Computed values

crystal & system & functional & remark & result \\
\hline
bare Mo(110) & reaction MoO2Cl2 → MoO2Cl2* (between the inhibitors) at a full inhibitor layer of pyridine (bound by pyridine → C5H4N* + ½ H2; 4.6 per nm²), 1.54 nm² cell & optB88-vdW//r2SCAN+rVV10 & not checked against measurements; the inhibitors move aside, over an unknown barrier & reaction energy before product desorption, relative to the separated reactants -2.84 eV \\
bare Ru(0001) & reaction [C4H7O]* + HfCp2Me2 → Me* + [C4H7O]Hf(C5H5)2Me* (HfCp2Me2 = bis(cyclopentadienyl)dimethylhafnium) at a full inhibitor layer of butanal (bound by butanal → C4H7O* + ½ H2; 3.8 per nm²), less one molecule per cell,, 1.57 nm² cell & optB88-vdW//r2SCAN+rVV10 & not checked against measurements & reaction energy before product desorption, relative to the separated reactants -1.85 eV \\
amorphous HfO2 surface with an OH density of 6.7 nm⁻² & reaction Hf(NMe2)4 → HfC8H24N4(H)* (in which the surface's O-H bond parts, with what it took from the surface in brackets; Hf(NMe2)4 = tetrakis(dimethylamido)hafnium) at a full inhibitor layer of benzoic acid (bound by PhCOOH + OH* → C7H5O2* + H2O; 5.0 per nm²), less one molecule per cell,, 1.19 nm² surface unit cell & optB88-vdW//r2SCAN+rVV10 & not checked against measurements; one patch of a glass that a learned potential made & reaction energy before product desorption, relative to the separated reactants -0.51 eV \\
disordered RuO2 layer on Ru(0001), with 3.8 OH per nm² (a model of ruthenium's native oxide) & reaction O-H* + HfCp(OMe)3 → O-Hf(OMe)3* + CpH (HfCp(OMe)3 = (cyclopentadienyl)trimethoxohafnium), 1.57 nm² cell & optB88-vdW//r2SCAN+rVV10 & not checked against measurements; its electronic state is in doubt; one patch of a glass that a learned potential made; other bonds change too & reaction energy to the fully separated products, referenced to the separated reactants -0.25 eV; desorption energy of the gaseous by-product 0.92 eV \\
pristine W(110) & reaction Y(MeCp)3 → C18H20Y* + H* (by C-H scission; Y(MeCp)3 = tris(methylcyclopentadienyl)yttrium), 1.13 nm² surface unit cell & optB88-vdW//r2SCAN+rVV10 & not checked against measurements & ΔE_rxn (separated reactants → adsorbed products, surface annealed) -4.31 eV \\
pristine Pt(111) & reaction MoCl5 → MoCl4* + Cl* at a full inhibitor layer of butanethiol (bound by BuSH → C4H9S* + ½ H2; 5.4 per nm²), less one molecule per cell,, 1.67 nm² surface unit cell & optB88-vdW//r2SCAN+rVV10 & not checked against measurements; the inhibitors move aside, over an unknown barrier & reaction energy before product desorption, relative to the separated reactants -1.58 eV \\
pristine Cu(111) & reaction C4H11O3Si* + H2 → Si(nBu)(OH)3 + H* at a full inhibitor layer of butyltrihydroxysilane (bound by Si(nBu)(OH)3 → SiC4H11O3* + ½ H2; 5.4 per nm²), 1.48 nm² surface unit cell & r2SCAN+rVV10 & this method missed its lab check on layers' densities and losses; the reference surface relaxed to a lower form & reaction energy before product desorption, relative to the separated reactants 0.44 eV; E(separated products) − E(separated reactants), with the surface annealed 1.52 eV \\
Si0.5Ge0.5(100)-(2×1) slab with one H adsorbed on each atom of the surface dimers & reaction GeCl4 → GeCl3* + Cl*, 1.22 nm² surface unit cell & HSE06-D3(BJ)//r2SCAN+rVV10 & not checked against measurements; one random arrangement of the alloy; other bonds change too & reaction energy before product desorption, relative to the separated reactants -0.89 eV \\
amorphous SiO2 surface with an OH density of 4.1 nm⁻² & reaction O-H* + Ir(MeCp)(chd) → O-Ir(MeCp)(chd·H)* (Ir(MeCp)(chd) = (1,3-cyclohexadiene)(methylcyclopentadienyl)iridium), 1.45 nm² surface unit cell & r2SCAN+rVV10 & not checked against measurements; one patch of a glass that a learned potential made; the slab has a lower form & reaction energy before product desorption, relative to the separated reactants -1.03 eV \\
pristine Rh(111) & reaction MoF6 → MoF5* + F*, 0.99 nm² surface unit cell & optB88-vdW//r2SCAN+rVV10 & not checked against measurements; its electronic state is in doubt; r2SCAN+rVV10's magnetism here may be an artefact & ΔE_rxn (separated reactants → adsorbed products, surface annealed) -0.72 eV \\
Si(100)-2×1 fully covered by H–Si–Si–OH dimers with the same orientation along the row & reaction O-H* + Ru(dmbd)(CO)3 → O-Ru(CO)3(dmbd·H)* (Ru(dmbd)(CO)3 = tricarbonyl(2,3-dimethylbutadiene)ruthenium), 1.18 nm² surface unit cell & r2SCAN+rVV10 & not checked against measurements & reaction energy before product desorption, relative to the separated reactants -0.48 eV \\
H-passivated 4H-SiC(0001) with one H atom per top-layer Si & reaction Si-H* + Hf(NEtMe)4 → Si-Hf(NEtMe)3* + HNEtMe (Hf(NEtMe)4 = tetrakis(ethylmethylamido)hafnium), 1.56 nm² surface unit cell & optB88-vdW//r2SCAN+rVV10 & not checked against measurements; on the hexagonally stacked one of this polytype's two terraces & reaction energy before product desorption, relative to the separated reactants -0.10 eV; reaction energy to the fully separated products, referenced to the separated reactants 0.51 eV; E(separated products) − E(separated reactants), with the surface annealed 0.15 eV; desorption energy of the gaseous by-product 0.61 eV \\
wurtzite-structure (B4) CoO(0001) with 5.7 bridging OH per nm², standing in for the native oxide of cobalt & reaction [C4H9O3P]* + HfCl4 → Cl* + [C4H9O3P]HfCl3* at a full inhibitor layer of butylphosphonic acid (bound by BuPO3H2 → PC4H10O3* + H*; 2.8 per nm²), less one molecule per cell,, 1.40 nm² surface unit cell & rev-vdW-DF2//r2SCAN+rVV10 & not checked against measurements; this method nearly closes the oxide's gap & reaction energy before product desorption, relative to the separated reactants -1.88 eV \\
TiN(100) (clean surface) & reaction [C3H7Cl2Si]* + MoCl5 → Cl* + [C3H7Cl2Si]MoCl4* at a full inhibitor layer of trichloro(propyl)silane (bound by Si(nPr)Cl3 → SiC3H7Cl2* + Cl*; 1.7 per nm²), 1.78 nm² surface unit cell & optB88-vdW//r2SCAN+rVV10 & not checked against measurements; in the adsorbed product the ligand only bridges to the surface & reaction energy before product desorption, relative to the separated reactants -2.67 eV \\
amorphous MoO3 with 4.1 OH per nm² (a model of molybdenum's native oxide) & reaction [C4H9S]* + Ru(tmm)(CO)3 → [C4H9S]Ru(tmm)(CO)2* + CO (Ru(tmm)(CO)3 = tricarbonyl(trimethylenemethane)ruthenium) at a full inhibitor layer of butanethiol (bound by BuSH + OH* → C4H9S* + H2O; 4.1 per nm²), less one molecule per cell,, 1.46 nm² cell & HSE06-D3(BJ)//r2SCAN+rVV10 & not checked against measurements; one patch of a glass that a learned potential made & reaction energy before product desorption, relative to the separated reactants 0.44 eV; reaction energy to the fully separated products, referenced to the separated reactants 0.28 eV \\
amorphous WO3 with an OH density of 4.1 nm⁻², as a model of native W oxide & reaction O-H* + Ru(chd)(CO)3 → O-Ru(CO)3(chd·H)* (Ru(chd)(CO)3 = tricarbonyl(1,3-cyclohexadiene)ruthenium), 1.46 nm² surface unit cell & HSE06-D3(BJ)//r2SCAN+rVV10 & not checked against measurements; one patch of a glass that a learned potential made & reaction energy before product desorption, relative to the separated reactants -0.98 eV \\
TiC(100) (clean surface) & reaction Mo(CO)6 → Mo(CO)5* + CO*, 1.21 nm² surface unit cell & rev-vdW-DF2//r2SCAN+rVV10 & not checked against measurements & ΔE_rxn (separated reactants → adsorbed products, surface annealed) -1.36 eV \\
NH2/NH3-terminated AlN(0001) (75%/25% of top-layer Al sites) after N-H* + MoOCl4 → N-MoOCl3* + HCl & reaction MoOCl3* + H2 → MoHCl3(OH)*, 1.00 nm² surface unit cell & HSE06-D3(BJ)//r2SCAN+rVV10 & not checked against measurements; the polar slab has an unscreened field; the precursor's own reaction is doubtful & reaction energy before product desorption, relative to the separated reactants 0.33 eV \\
β-phase Si3N4 (0001) facet with areal densities [Si-H] = 6.0 nm⁻² and [NH] = 6.0 nm⁻² & reaction Ru(dmbd)(CO)3 → Ru(dmbd)(CO)2* + CO (Ru(dmbd)(CO)3 = tricarbonyl(2,3-dimethylbutadiene)ruthenium), 1.50 nm² surface unit cell & ωB97M-V//r2SCAN+rVV10 & not checked against measurements & reaction energy before product desorption, relative to the separated reactants 1.03 eV; reaction energy to the fully separated products, referenced to the separated reactants 1.20 eV; desorption energy of the gaseous by-product 0.17 eV \\
OH-terminated hexagonal La2O3(0001) at a coverage of 10.0 OH nm⁻² & reaction O-H* + HfCl4 → O-HfCl3* + HCl at a full inhibitor layer of aniline (bound by aniline + OH* → C6H6N* + H2O; 3.3 per nm²), less one molecule per cell,, 1.20 nm² surface unit cell & HSE06-D3(BJ)//r2SCAN+rVV10 & not checked against measurements; the slab has a lower form; the surface has many forms, and lower ones may exist & reaction energy to the fully separated products, referenced to the separated reactants -1.74 eV \\
Co(0001) with 1 ML of H in fcc hollow sites & reaction MoO2Cl2 → MoOCl2* + O*, 0.84 nm² surface unit cell & rev-vdW-DF2//r2SCAN+rVV10 & not checked against measurements & reaction energy before product desorption, relative to the separated reactants 2.17 eV \\
distorted cubic TaN(100), bare & reaction SiMe3(NMe2) → SiMe3* + NMe2* (SiMe3(NMe2) = (dimethylamino)trimethylsilane), 1.54 nm² surface unit cell & RPBE//r2SCAN+rVV10 & not checked against measurements; a structure isn't fully relaxed; its electronic state is in doubt; the ideal slab's distortion is peculiar to this cell & reaction energy before product desorption, relative to the separated reactants 0.70 eV \\
germanium (100) surface, 2×1 dimer reconstruction, with one hydrogen atom on each dimer atom & reaction Ge-H* + Ru(EtCp)2 → Ge-Ru(EtCp)* + EtCpH (Ru(EtCp)2 = bis(ethylcyclopentadienyl)ruthenium), 1.28 nm² surface unit cell & rev-vdW-DF2//r2SCAN+rVV10 & not checked against measurements & reaction energy before product desorption, relative to the separated reactants 0.62 eV; reaction energy to the fully separated products, referenced to the separated reactants 1.76 eV; desorption energy of the gaseous by-product 1.15 eV \\
amorphous Al2O3 at an OH density of 7.2 nm⁻², with the O-Ru(C5H5)* product of RuCp2 + O-H* → O-Ru(C5H5)* + CpH & reaction Ru(C5H5)* + H2 → RuH* + CpH, 1.11 nm² surface unit cell & rev-vdW-DF2//r2SCAN+rVV10 & not checked against measurements; one patch of a glass that a learned potential made; the slab has a lower form & reaction energy before product desorption, relative to the separated reactants 0.26 eV; reaction energy to the fully separated products, referenced to the separated reactants 3.90 eV; E(separated products) − E(separated reactants), with the surface annealed 3.34 eV; desorption energy of the gaseous by-product 3.65 eV \\